We ran PBE on AlCu [R-3m] and found that its length of lattice vector a is 2.782 Å, its lattice constant c is 12.36 Å, its ρ is 5.442 g/cm3, its nearest-neighbor distance averaged over all atoms is 2.613 Å, its minimum first-shell coordination distance d_min of Al is 2.613 Å and its longest Al–neighbour distance in the first coordination sphere is 2.782 Å. Measurements on AlCu (η, C2/m) find a density of 5.31 g/cm³.